formula  space group  case  theory  remark  result
hexagonal tungsten molybdenum nitride WMo<sub>2</sub>N<sub>3</sub>  P-6m2, #187  (11-20)-oriented surface, 7.1 Å film  GGA-PBE  -  density of states N(E) averaged over approximately E<sub>F</sub> ± 0.2 eV 0.601 states/eV per atom
ε-Ag<sub>3</sub>Sn  Pmmn, #59  (100)-oriented surface, 9.6 Å film  WC  -  density of states N(E) averaged over approximately E<sub>F</sub> ± 0.2 eV 0.268 states/eV per atom
NiAs-type PtSn  -  (11-20)-oriented surface, 4.1 Å film  r²SCAN  -  density of states N(E) averaged over approximately E<sub>F</sub> ± 0.2 eV 0.512 states/eV per atom
hexagonal CaGa<sub>2</sub> intermetallic  P6<sub>3</sub>/mmc, #194  (11-20)-oriented surface, 4.5 Å film  GGA-PBE  doubtful  density of states N(E) averaged over approximately E<sub>F</sub> ± 0.2 eV 0.563 states/eV per atom
orthorhombic hafnium platinum germanide HfPtGe<sub>2</sub>  Pmn2<sub>1</sub>, #31  (100)-oriented surface, 7.7 Å film  GGA-PBE  -  density of states N(E) averaged over approximately E<sub>F</sub> ± 0.2 eV 0.671 states/eV per atom
Zr2PtNi  Amm2  (010) surface, 10.1 Å film  GGA-PBEsol  -  density of states N(E) averaged over approximately E<sub>F</sub> ± 0.2 eV 0.938 states/eV per atom
rhombohedral PbTl<sub>2</sub>GeTe<sub>2</sub>  R3m, #160  sheet, 1 layer  LDA  -  density of states N(E) averaged over approximately E<sub>F</sub> ± 0.2 eV 0.043 states/eV per atom
tetragonal Zr<sub>2</sub>Ir intermetallic  I4/mcm, #140  (101)-oriented surface, 6.4 Å film  GGA-PBEsol  -  density of states N(E) averaged over approximately E<sub>F</sub> ± 0.2 eV 1.209 states/eV per atom
tetragonal lutetium nickel germanide LuNi<sub>2</sub>Ge<sub>2</sub>  I4/mmm, #139  (100)-oriented surface, 8.1 Å film  GGA-PBE  -  density of states N(E) averaged over approximately E<sub>F</sub> ± 0.2 eV 0.613 states/eV per atom
TiTaRu2  P4/mmm  (110) surface, 8.8 Å film  LDA  -  density of states N(E) averaged over approximately E<sub>F</sub> ± 0.2 eV 0.730 states/eV per atom
ScCd<sub>3</sub> intermetallic  -  (0001) film, about 7 Å thick, with Hg for the outermost Cd  GGA-PBE  doubtful  density of states N(E) averaged over approximately E<sub>F</sub> ± 0.2 eV 0.562 states/eV per atom
trigonal scandium yttrium nitride Sc<sub>2</sub>YN<sub>3</sub>  P-3m1, #164  (10-10)-oriented surface, 8.5 Å film  GGA-PBEsol  -  density of states N(E) averaged over approximately E<sub>F</sub> ± 0.2 eV 0.359 states/eV per atom
Hf2CSi  Pmn21  -  GGA-PBE  -  density of states N(E) averaged over approximately E<sub>F</sub> ± 0.2 eV 0.438 states/eV per atom
monoclinic zirconium tin selenide ZrSnSe<sub>4</sub>  C2/m, #12  sheet, 4 layers  LDA  -  density of states N(E) averaged over approximately E<sub>F</sub> ± 0.2 eV 0.284 states/eV per atom
hexagonal AgAl<sub>3</sub> intermetallic  P-6m2, #187  (11-20)-oriented surface, 10.1 Å film  LDA  -  density of states N(E) averaged over approximately E<sub>F</sub> ± 0.2 eV 0.440 states/eV per atom
Heusler ScCu<sub>2</sub>In  -  -  GGA-PBE  -  density of states N(E) averaged over approximately E<sub>F</sub> ± 0.2 eV 0.378 states/eV per atom; mean carrier speed at the Fermi energy 6.023 10⁵ m/s